Compound, Space group, System, Method, Remark, Result
Ta((CH3)3CN)N adsorbed on N-terminated ε-TaN(10-11), -, -, optB88-vdW//rev-vdW-DF2, the same calculation in rev-vdW-DF2 missed its lab check, "E_f (vs. Ta(s), CH₄(g), NH₃(g), H₂(g)) 0.02 eV"
amorphous Ga-Zn mixed oxide with a molar Ga-to-Zn ratio of 2:1, -, "O atom (bonded to 3 Ga; 3.99 Å from the defect) at interstitial H (charge -1; as H on metal; nearest metals Ga at 1.6 Å, Ga at 2.1 Å, Ga at 2.9 Å, Zn at 3.1 Å and Zn at 3.2 Å)", HSE06 on r2SCAN geometries, such values missed their lab check; a learned potential made the glass; usually not the lowest form at this charge; includes a lasting rearrangement of the glass, ¹⁷O NMR quadrupolar coupling parameter C_Q 5.23 MHz
cubic strontium titanium oxide, "Pm-3m, #221", Ni interstitial defect, r2SCAN with HSE06 band edges + a polaron self-interaction correction, a lower state may be missing; less sure for a partly filled d or f shell; the host's gap is unsure, double donor level (+2/+1) above Ev 2.56 eV; double donor level (+2/+1) below Ec 0.77 eV
adsorbed hafnium atom on the Al-terminated (101) facet of Al₃Hf in the D0_22 phase, -, "most stable termination, unreconstructed", RPBE, not checked against measurements; its lowest form is Hf on Al's site plus Al adatom, 300 °C effective formation energy referred to the bulk crystal at stoichiometry 1.34 eV
regular Zn-O bond near the boundary between an amorphous SiO₂ layer and its amorphous InGaZnO₄ underlayer (model 2), -, "0.1 Å into the amorphous SiO2 from interface 1, total charge 0, reaction: Zn-O + H2O → Zn-OH + H-O", RPBE, one path at one site in one model; no saddle lies above both ends; not checked against measurements, "Ea,rev 0.72 eV"
bare Rh(111), -, "Cl atom (bonded to Si; one of 2 alike) of intact adsorbed Si2Cl6, coverage 1.01 per nm²", PBEsol ΔSCF on r2SCAN+rVV10 geometries, "not checked against measurements; at best metastable, as a reacted form is lower; a charge-transfer final state, so the main line may lie higher", "Cl 2p3/2 BE shift (after adding the work function of the surface without adsorbates, reference: Cl attached to Si in Si₂Cl₆ vapor) -1.46 eV"
4-atom nickel nucleus on the graphene surface, -, "adsorption only, no surface reaction", rev-vdW-DF2, the same calculation in r2SCAN+rVV10 missed its lab check, energy of the heaped or upright form less the flat-lying form -0.82 eV
bare Cu2O(111), -, "ordered monolayer of the carboxylic acid C13H23F3O2 (R-COOH → RCOO* + H*, R = 12,12,12-trifluorododecyl, H* on a surface anion), 2.15 molecules per nm², 2 per cell", r2SCAN+rVV10 on rev-vdW-DF2 geometries, "not checked against measurements; a non-stoichiometric surface may be more stable; protons moved, so the layer isn't quite the equation's product; includes a rearrangement of the surface", energy change per molecule on reaction of the gas with the uncoated surface (negative if energy is released) -2.34 eV
nitrided SiO2 on Si(001), -, Si atom (bonded to 3 O at 1.60 to 1.63 Å and 1 Se at 2.22 Å; bonded to the added Se; 2.2 Å into the amorphous SiO2 from the interface) at an N dangling bond (backed by two Si) with Se in place of the N (charge 0; 2.1 Å into the amorphous SiO2 from the interface) in a stack, PBEsol ΔSCF on HSE06 geometries, atoms' shifts narrowly missed their lab check; one small model of the interface; the frozen core made Si's shifts 12% too large in test molecules, Si 2p CLS vs. the same atom with the defect absent -0.07 eV; initial-state component of the Si 2p CLS vs. the same atom in the defect-free cell 0.28 eV; final-state term of ΔEB(Si 2p) relative to the same atom in the defect-free model -0.35 eV
pair of neutral Co and Tl atoms in vacuum, -, "positive sign corresponds to δ+ on Tl, lowest electronic state obtained", scalar-relativistic r2SCAN, -, dipole moment μ at an interatomic distance of 2.4 Å 0.70 D
bare Ru(0001), -, "surface Ru atom (bonded to 9 Ru, and to Cl of the adsorbate; level with the adsorbate-free surface's top heavy atom; one of 3 alike) beside reacted SiHCl3 (split into Cl2Si (on Ru), H (on Ru) and Cl (on Ru)), coverage 0.99 per nm²", r2SCAN on r2SCAN+rVV10 geometries, other products may be lower, "Q_Bader of Ru (ground state) 0.08 e; Bader charge on Ru in the core-hole state, including the charge of the hole -0.20 e"
Ni(cyclo[CCHCHCHCH])(CH₂CHCH₂) surface species on (111)-oriented nickel, -, -, rev-vdW-DF2, this method missed its lab check, formation energy referenced to solid Ni and gas-phase CH₄ and H₂ 7.54 eV